DFT results

An O atom (neighbours Ga at 1.81 Å (which has 4 O), Ga at 1.90 Å (3 O), Zn at 1.96 Å (4 O); 3.1 Å from the defect) at an O vacancy (charge 0; the missing O was bonded to 3 Ga; nearest metals Ga at 1.5 Å, Ga at 1.5 Å, Ga at 2.4 Å, Ga at 2.9 Å and Ga at 3.3 Å) in non-crystalline Ga-Zn oxide of metal composition Ga:Zn = 5:1 was studied in r2SCAN ΔSCF (remark: not checked against measurements; a learned potential made the glass), where its O 1s chemical shift in binding energy, referenced to the average of all O sites in the defect-free film equals -0.46 eV.

An O atom (of a hydroxyl; neighbours Zn at 1.90 Å (which has 4 O), In at 2.14 Å (5 O); H at 0.972 Å; 0.97 Å from the defect) at interstitial H (charge +1; as a hydroxyl; nearest metals Zn at 2.5 Å, In at 2.7 Å, Zn at 3.0 Å, Zn at 3.1 Å and Ga at 3.4 Å) in a-InGaZnO₄ at a low density of 5.24 g/cm³ was studied in r2SCAN ΔSCF (remark: a learned potential made the glass; includes a lasting rearrangement of the glass; without the cell's charged background, about 0.2 eV higher per unit of positive charge), where its O 1s chemical shift in binding energy, referenced to the average of all O sites in the defect-free film equals 0.96 eV.

Within PBEsol ΔSCF on HSE06 geometries, an O atom (bonded to 3 Si at 1.75 to 1.80 Å; 4.4 Å from the defect's centre; 2.8 Å into the amorphous SiO2 from the interface) at an O vacancy (charge +2; 5.4 Å into the amorphous SiO2 from the interface) in a stack of SiO₂ on a 4H-SiC(11̄00) substrate (remark: atoms' shifts narrowly missed their lab check; one small model of the interface) is found to have an O 1s BE shift vs. the same atom without the defect of 3.05 eV, a ΔEB^initial(O 1s) vs. the same atom without the defect of 3.44 eV and an O 1s chemical shift due to final-state effects, relative to the same atom in the defect-free system of -0.39 eV.

A surface O atom (bonded to H and 2 La, and to Zr of the adsorbate; level with the adsorbate-free surface's top heavy atom) beside the adsorbed product of the step O-H* + O-Zr(NEtMe)3* → (O)2Zr(NEtMe)2* + HNEtMe (earlier: Zr(NEtMe)4 binds at O-H and loses NEtMe as HNEtMe) on hydroxylated hexagonal La2O3(0001), with 10.0 OH per nm² (coverage 0.83 per nm²) was studied in r2SCAN ΔSCF on r2SCAN+rVV10 geometries (remark: its lab check passed, but had no case like this; one of several forms of this termination; the surface is metastable, as it has a lower form; the substrate's O line converged slowly; the product may have lower forms; a little less sure, as it converged slowly), where its EB(O 1s) − EB(substrate O 1s) equals 2.72 eV and its O 1s core-level shift from the substrate line (final-state part only) equals 1.30 eV.

Within RPBE ΔSCF on r2SCAN+rVV10 geometries, an O atom (bonded to C and Ti, and to Ir of the surface; one of 3 alike) of intact adsorbed Ti(OiPr)4 on clean (111) surface of iridium (areal coverage of 0.63 per square nanometer) (remark: not checked against measurements) is found to have a core-level O 1s binding-energy shift (relative to O bonded to C and Ti in gaseous Ti(OiPr)4, after adding the adsorbate-free surface's work function) of 0.53 eV.

An O atom (bonded to 2 Si at 1.63 to 1.66 Å with an angle of 131°; 1.5 Å from the defect's centre; 5.4 Å into the amorphous SiO2 from the interface) at interstitial H (charge +1; 4.1 Å into the amorphous SiO2 from the interface) in a stack of amorphous SiO₂ film on amorphous InGaZnO₄ was studied in HSE06 ΔSCF (remark: atoms' shifts narrowly missed their lab check; one small model of the interface; includes this model's interface dipole), where its O 1s chemical shift from the average binding energy in the bulk-like region of the amorphous InGaZnO₄ in the absence of the defect equals 3.09 eV.

Within PBEsol ΔSCF on r2SCAN+rVV10 geometries, an O atom (in C4H13N2O3Si; bonded to 2 O) of the adsorbed product of the step O-SiH(NMe2)2* + O3 → O-Si(NMe2)2(OOOH)* (earlier: SiH(NMe2)3 binds at O-H and loses NMe2 as HNMe2) on (101) face of alpha-cristobalite SiO₂ carrying 4.9 hydroxyls per square nanometre as single silanols (areal coverage of 0.61 per square nanometer) (remark: not checked against measurements; the product may have lower forms; less sure, as electrons probably drifted into a level that the hole pulls down) is found to have a ΔEB(O 1s) vs. gaseous O₃ (O bonded to 2 O) of -6.64 eV.

Within HSE06 ΔSCF on r2SCAN geometries, an O atom (of a hydroxyl; neighbours Ga at 1.88 Å (which has 5 O), Ga at 1.88 Å (4 O); H at 0.971 Å; 0.97 Å from the defect) at interstitial H (charge +1; as a hydroxyl; nearest metals Ga at 2.4 Å, Ga at 2.5 Å, Ga at 2.7 Å, Ga at 2.7 Å and In at 3.5 Å) in amorphous In-Ga oxide (In:Ga = 1:5) (remark: a learned potential made the glass; includes a lasting rearrangement of the glass; without the cell's charged background, about 0.2 eV higher per unit of positive charge) is found to have an O 1s chemical shift in binding energy, referenced to the average of all O sites in the defect-free film of 2.01 eV.

An O atom (bonded to C and Hf; one of 2 alike) of intact adsorbed Hf(OtBu)4 on hydroxylated monoclinic HfO2(-111), with 2.3 terminal OH and 2.3 bridging OH per nm² (coverage 0.57 per nm²) was studied in HSE06 ΔSCF on r2SCAN+rVV10 geometries (remark: not checked against measurements), where its core-level O 1s binding-energy shift (relative to O bonded to C and Hf in gaseous Hf(OtBu)4) equals -0.79 eV.

An O atom (in C4H10AlO; bonded to C and Al, and to Al of the surface) of the adsorbed product of the step O-H* + AlMe2(OiPr) → O-AlMe(OiPr)* + CH4 on chlorine-passivated α-Al₂O₃(0001), 5.1 terminal Cl + 5.1 bridging OH per nm² (areal coverage of 0.73 per square nanometer) was studied in HSE06 ΔSCF on r2SCAN+rVV10 geometries (remark: not checked against measurements; the product may have lower forms), where its O 1s binding energy shift relative to O bonded to C and Al in gas-phase AlMe2(OiPr) equals 1.91 eV.

Within r2SCAN ΔSCF, an O atom (neighbours Ga at 1.86 Å (which has 4 O), Ga at 1.87 Å (4 O), Ga at 1.90 Å (5 O)) in non-crystalline Ga-Zn oxide of metal composition Ga:Zn = 2:1 (non-defective cell, melt-quench realization 6) (remark: not checked against measurements; a learned potential made the glass) is found to have an O 1s chemical shift in binding energy, referenced to the average of all O sites in the defect-free film of 0.72 eV.

A nearest-neighbor Nb_Zr–Y_Zr pair in baddeleyite (zirconia) (charge 0, atom: O with 1 Nb at 1.89 Å, 1 Zr at 2.20 Å and 1 Y at 2.24 Å, 1.9 Å from the defect) was studied in HSE06 ΔSCF on r2SCAN geometries (remark: such values missed their lab check), where its O 1s binding energy shift with respect to the corresponding site in the pristine bulk equals 0.19 eV and its O 1s core-level binding energy shift relative to the average over O sites in the perfect crystal equals -0.06 eV.

Within r2SCAN ΔSCF, an O atom (neighbours Zn at 1.88 Å (which has 4 O), In at 2.05 Å (5 O), In at 2.09 Å (6 O); 3.1 Å from the defect) at interstitial H (charge -1; as H on metal; nearest metals In at 1.8 Å, In at 2.0 Å, Zn at 2.5 Å, Zn at 2.7 Å and In at 2.9 Å) in amorphous In-Ga-Zn oxide (In:Ga:Zn = 5:1:3) (remark: not checked against measurements; a learned potential made the glass; usually not the lowest form at this charge; without the cell's charged background, about 0.2 eV higher per unit of positive charge) is found to have an O 1s chemical shift in binding energy, referenced to the average of all O sites in the defect-free film of -0.33 eV.

Within PBEsol ΔSCF on r2SCAN+rVV10 geometries, an O atom (in C5MoO5; bonded to C and Mo) of reacted Mo(CO)6 (split into C5MoO5 (on Ni) and CO (on Ni)) on clean (111) surface of nickel (areal coverage of 1.20 per square nanometer) (remark: not checked against measurements; other products may be lower) is found to have a core-level shift (CLS) of O 1s, after addition of the surface's pre-adsorption work function, with respect to O bound to C in the free hexacarbonylmolybdenum(0) molecule of -3.28 eV.

An O atom (bonded to Mo, and to Ti of the surface) of intact adsorbed MoOCl4 on clean TiN(100) (areal coverage of 0.86 per square nanometer) was studied in RPBE ΔSCF on r2SCAN+rVV10 geometries (remark: not checked against measurements; partly dissociated, with a bond stretched by over 18%; may be in another magnetic state), where its O 1s binding energy shift relative to O bonded to Mo in gas-phase MoOCl₄ (work function of the adsorbate-free surface added) equals -6.99 eV.

An O atom (neighbours Ga at 1.98 Å (which has 5 O), In at 2.15 Å (6 O), In at 2.17 Å (6 O), In at 2.25 Å (5 O); 2.03 Å from the defect) at an O vacancy holding one H (charge +1; as H on metal; the missing O was bonded to 2 In and 2 Ga; nearest metals Ga at 1.6 Å, In at 2.2 Å, In at 2.3 Å, Ga at 2.6 Å and Ga at 3.6 Å) in non-crystalline In-Ga oxide of metal composition In:Ga = 1:1 was studied in r2SCAN ΔSCF (remark: not checked against measurements; a learned potential made the glass; without the cell's charged background, about 0.2 eV higher per unit of positive charge), where its O 1s chemical shift in binding energy, referenced to the average of all O sites in the defect-free film equals 0.01 eV.

A nearest-neighbor Ge_Y–Ge_Y pair in C-type yttrium oxide (charge +2, on the Y site with 6 O at 2.25 to 2.33 Å, atom: O with 1 Ge at 1.79 Å and 2 Y at 2.40 to 2.42 Å, 1.8 Å from the defect) was studied in r2SCAN ΔSCF (remark: such values missed their lab check), where its O 1s XPS chemical shift relative to the defect-free host equals 1.13 eV, its O 1s BE shift due to initial-state effects, relative to the perfect lattice equals 1.11 eV and its screening contribution to the O 1s binding-energy shift with respect to the pristine crystal equals 0.02 eV.

An O atom (bonded to 2 Si at 1.68 to 1.71 Å and 1 Ti at 2.54 Å; 2.3 Å from the defect's centre; 2.3 Å into the amorphous SiO2 from the electrode's outer plane) at an O vacancy (2.0 Å into the amorphous SiO2 from the electrode's outer plane) in a stack of amorphous SiO2 between TiN(001) electrodes with 1.7 more O per nm² was studied in r2SCAN ΔSCF (remark: atoms' shifts narrowly missed their lab check; one small model of the interface; the shift's zero is unsure by a few tenths of an eV), where its O 1s XPS peak shift toward higher binding energy relative to the mean line of defect-free a-SiO₂ at 3–5.5 Å from the metal equals -0.21 eV.

An O atom (neighbours Ga at 1.87 Å (which has 4 O), Ga at 1.89 Å (4 O), Zn at 2.10 Å (4 O); 2.52 Å from the defect) at an O vacancy with one H 3.9 Å away (charge -1; as H on metal; the missing O was bonded to 2 Ga and 1 Zn; the metals nearest to the vacant site are Zn at 1.2 Å, Ga at 1.8 Å, Ga at 2.2 Å, Zn at 3.1 Å and Zn at 3.6 Å) in amorphous In-Ga-Zn oxide (In:Ga:Zn = 1:3:2) was studied in r2SCAN ΔSCF (remark: not checked against measurements; a learned potential made the glass; metals trap two of the electrons, and in HSE06 such forms are almost never as stable as charge +1; includes a lasting rearrangement of the glass; without the cell's charged background, about 0.2 eV higher per unit of positive charge), where its O 1s chemical shift in binding energy, referenced to the average of all O sites in the defect-free film equals 0.18 eV.

An O atom (of a hydroxyl; neighbours Ga at 1.89 Å (which has 4 O), Ga at 2.11 Å (5 O); H at 0.971 Å; 0.97 Å from the defect) at interstitial H (charge +1; as a hydroxyl; nearest metals Ga at 2.4 Å, Ga at 2.5 Å, Ga at 3.2 Å, Ga at 3.2 Å and In at 3.5 Å) in amorphous indium gallium zinc oxide with an atomic ratio of In:Ga:Zn = 2:3:1 was studied in LAK ΔSCF on r2SCAN geometries (remark: a learned potential made the glass; includes a lasting rearrangement of the glass; without the cell's charged background, about 0.2 eV higher per unit of positive charge), where its O 1s chemical shift in binding energy, referenced to the average of all O sites in the defect-free film equals 1.92 eV.

The O atom (of those within 4 Å) whose 1s level changes most at an O vacancy (charge 0) in amorphous In-Ga-Zn oxide (In:Ga:Zn = 3:2:1) was studied in LAK ΔSCF on r2SCAN geometries (remark: not checked against measurements; a learned potential made the glass; some sites may ionize in a larger cell; some sites aren't minima in HSE06; some sites include a lasting rearrangement of the glass), where its mean O 1s binding energy of the 7 sites bound to 1 In, 1 Ga and 1 Zn minus that of all O atoms in the defect-free film equals -0.14 eV.

An O atom (neighbours Ga at 1.87 Å (which has 4 O), Ga at 1.88 Å (4 O), Zn at 2.00 Å (4 O); 3.69 Å from the defect) at interstitial H (charge -1; as H on metal; nearest metals Zn at 1.7 Å, Ga at 1.9 Å, Ga at 2.8 Å, In at 2.8 Å and Zn at 2.9 Å) in amorphous indium gallium zinc oxide with an atomic ratio of In:Ga:Zn = 1:3:6 was studied in LAK ΔSCF on r2SCAN geometries (remark: not checked against measurements; a learned potential made the glass; usually not the lowest form at this charge; without the cell's charged background, about 0.2 eV higher per unit of positive charge), where its O 1s chemical shift in binding energy, referenced to the average of all O sites in the defect-free film equals -0.16 eV.

An O atom (neighbours In at 2.07 Å (which has 5 O), In at 2.18 Å (6 O), In at 2.18 Å (6 O); 1.93 Å from the defect) at an O vacancy (charge +2; the missing O was bonded to 4 In; nearest metals In at 2.1 Å, In at 2.2 Å, In at 2.5 Å, In at 2.7 Å and In at 3.0 Å) in amorphous indium gallium zinc oxide with an atomic ratio of In:Ga:Zn = 10:1:1 was studied in r2SCAN ΔSCF (remark: not checked against measurements; a learned potential made the glass; includes a lasting rearrangement of the glass; without the cell's charged background, about 0.2 eV higher per unit of positive charge), where its O 1s chemical shift in binding energy, referenced to the average of all O sites in the defect-free film equals -0.50 eV.

Within r2SCAN ΔSCF on HSE06 geometries, an O atom (bonded to 4 Ga at 1.97 to 2.19 Å; 0.1 Å from the defect's centre; 1.5 Å into the GaN from the interface at the Ga face (0001) of GaN) at an N vacancy (charge +1; 1.5 Å into the GaN from the interface at the Ga face (0001) of GaN) in a stack of Al₂O₃/GaN(0001) interface (remark: atoms' shifts narrowly missed their lab check; one small model of the interface; the glass has partly ordered; includes a wider rearrangement of the stack; atoms move off their sites) is found to have an O 1s BE shift vs. the same atom without the defect of 0.39 eV.

An O atom (of a hydroxyl; neighbours In at 2.14 Å (which has 5 O), In at 2.15 Å (6 O); H at 1.000 Å; 1.0 Å from the defect) at interstitial H (charge -1; as a hydroxyl; nearest metals In at 2.6 Å, In at 2.7 Å, In at 2.7 Å, In at 3.0 Å and In at 3.1 Å) in non-crystalline In-Zn oxide of metal composition In:Zn = 5:1 was studied in HSE06 ΔSCF on r2SCAN geometries (remark: a learned potential made the glass; it may ionize in a larger cell; metals trap two of the electrons, and in HSE06 such forms are almost never as stable as charge +1; includes a lasting rearrangement of the glass; without the cell's charged background, about 0.2 eV higher per unit of positive charge), where its O 1s chemical shift in binding energy, referenced to the average of all O sites in the defect-free film equals 0.21 eV.

An O atom (bonded to Mo; accepting an H bond from O; one of 2 alike) of intact adsorbed MoO2Cl2 on Ge(100)-(2×1) with every dimer capped by one OH and one H, the OH groups aligned on one side of the row (areal coverage of 0.78 per square nanometer) was studied in r2SCAN ΔSCF on r2SCAN+rVV10 geometries (remark: not checked against measurements; less sure, as electrons probably drifted into a level that the hole pulls down), where its O 1s BE shift (reference: O attached to Mo in MoO₂Cl₂ vapor) equals -2.56 eV and its core-hole screening part of the O 1s CLS relative to O bonded to Mo in an isolated MoO₂Cl₂ molecule equals -1.92 eV.

An O atom (neighbours Ga at 1.79 Å (which has 4 O), In at 2.09 Å (6 O), In at 2.17 Å (5 O); 2.4 Å from the defect) at interstitial H (charge -1; as H on metal; nearest metals In at 1.7 Å, In at 2.1 Å, In at 2.9 Å, Ga at 3.0 Å and In at 3.6 Å) in non-crystalline In-Ga oxide of metal composition In:Ga = 3:1 was studied in r2SCAN ΔSCF (remark: not checked against measurements; a learned potential made the glass; usually not the lowest form at this charge; includes a lasting rearrangement of the glass; without the cell's charged background, about 0.2 eV higher per unit of positive charge), where its O 1s chemical shift in binding energy, referenced to the average of all O sites in the defect-free film equals 0.18 eV.

Within r2SCAN ΔSCF, an O atom (neighbours Ga at 1.83 Å (which has 4 O), Zn at 1.91 Å (4 O), In at 2.31 Å (6 O); 2.6 Å from the defect) at interstitial H (charge -1; as H on metal; nearest metals Zn at 1.6 Å, Zn at 1.9 Å, Ga at 2.5 Å, Zn at 2.6 Å and Ga at 3.0 Å) in amorphous indium gallium zinc oxide with an atomic ratio of In:Ga:Zn = 1:1:2 (remark: not checked against measurements; a learned potential made the glass; usually not the lowest form at this charge; without the cell's charged background, about 0.2 eV higher per unit of positive charge) is found to have an O 1s chemical shift in binding energy, referenced to the average of all O sites in the defect-free film of -0.80 eV.

A vacancy of N in Si2N2O [Cmc21] (charge +3, atom: O with 3 Si at 1.76 to 1.93 Å, 4.6 Å from the defect) was studied in HSE06 ΔSCF on r2SCAN geometries (remark: such values missed their lab check; metastable, as the same atoms form a lower defect; a lower, rearranged state exists), where its O 1s XPS chemical shift relative to the defect-free host equals 2.78 eV.

Within LAK ΔSCF on r2SCAN geometries, an O atom (neighbours Zn at 1.92 Å (which has 3 O), Zn at 1.94 Å (4 O), Zn at 2.00 Å (4 O), In at 2.10 Å (5 O); 3.43 Å from the defect) at interstitial H (charge -1; as H on metal; nearest metals Zn at 1.6 Å, Zn at 1.9 Å, In at 2.0 Å, Zn at 2.2 Å and In at 3.4 Å) in amorphous indium gallium zinc oxide with an atomic ratio of In:Ga:Zn = 5:1:6 (remark: not checked against measurements; a learned potential made the glass; usually not the lowest form at this charge; without the cell's charged background, about 0.2 eV higher per unit of positive charge) is found to have an O 1s chemical shift in binding energy, referenced to the average of all O sites in the defect-free film of 0.82 eV.

Within LAK ΔSCF on r2SCAN geometries, an O atom (neighbours Zn at 1.89 Å (which has 4 O), In at 2.12 Å (5 O), Zn at 2.13 Å (5 O), In at 2.32 Å (6 O)) in non-crystalline In-Zn oxide of metal composition In:Zn = 2:1 (non-defective cell, melt-quench realization 7) (remark: not checked against measurements; a learned potential made the glass) is found to have an O 1s chemical shift in binding energy, referenced to the average of all O sites in the defect-free film of 0.34 eV.

An O atom (neighbours Ga at 1.84 Å (which has 4 O), Zn at 1.91 Å (4 O), Ga at 1.94 Å (5 O)) in non-crystalline Ga-Zn oxide of metal composition Ga:Zn = 1:2 (non-defective cell, melt-quench realization 4) was studied in LAK ΔSCF on r2SCAN geometries (remark: not checked against measurements; a learned potential made the glass), where its O 1s chemical shift in binding energy, referenced to the average of all O sites in the defect-free film equals -0.12 eV.